DFT results

We ran r2SCAN on Ti₄Al₂ON in P3̄m1 and found that its resistivity times mean free path along worst axis is 28.7 ×10⁻¹⁶ Ω m².